Simulation summary

Q: What does r2SCAN with HSE06 band edges give for the F(O) defect in AlTaO4 (No. 12) (Wyckoff position 4i (0.14, 0, 0.03), at the chemical potential limit that most favours the defect)?
A: The formation energy with Fermi level in mid gap is -0.73 eV.

Q: What does r2SCAN with HSE06 band edges give for a vanadium dopant on a Zn site in ordered Cd0.5Zn0.5S (No. 26) (in the growth limit that most favours this defect)?
A: The formation energy with Fermi level in mid gap is 0.58 eV.

Q: What does r2SCAN with HSE06 band edges give for the N(Se) defect in AgZn2GaSe4 (No. 121) (in the growth limit that most favours this defect) (remark: further charges may be stable)?
A: The formation energy with Fermi level in mid gap is 2.76 eV.

Task: estimate the r2SCAN with HSE06 band edges result for the N(O) defect in Ca3Al2O6 (No. 139) (4e site at (0, 0, 0.3), most favorable growth conditions for the defect).
Answer: formation energy with Fermi level in mid gap 1.76 eV